HSE predicts that CaPbTi2O6 [Amm2] has a lattice thermal conductivity κa at room temperature (Boltzmann transport, HSE06 hybrid functional) of 4.93 W m⁻¹ K⁻¹, a lattice thermal conductivity κb at room temperature from HSE06 BTE calculations of 4.21 W m⁻¹ K⁻¹, a c-axis lattice thermal conductivity at room temperature from the Boltzmann transport equation with HSE06 of 2.68 W m⁻¹ K⁻¹, a phonon mean free path at which the normalized cumulative κL reaches 0.5 (BTE with HSE06, T = 300 K) of 11.2 nm, an average lattice thermal conductivity without isotope scattering at room temperature from the Boltzmann transport equation using HSE06 of 3.95 W m⁻¹ K⁻¹ and a relative weight of the four-phonon channel in the scattering of phonons that carry heat, from HSE06-based Boltzmann transport at room temperature of 7.2 %.
r²SCAN predicts that a (010)-oriented ZrMnFe surface [Amm2] has a surface formation energy of 2.20 J/m2.